- h-BN-like bulk AlN (layers kept flat) with 8.33% cation-site Ti and 8.33% anion-site C substitution, zero stress, one Al$_{44}$Ti$_{4}$C$_{4}$N$_{44}$ special quasirandom structure (SQS): PBEsol (remark: not checked against measurements) energy above the wurtzite phase 131.5 meV per formula unit
- rock salt GaN with Li on 4.17% of the cation sites and Nb on 4.17% of the cation sites, stress-free, one quasi-random Ga44Li2Nb2N48 cell: PBEsol (remark: the same calculation in r2SCAN+rVV10 missed its lab check) energy above the wurtzite phase 706.7 meV per formula unit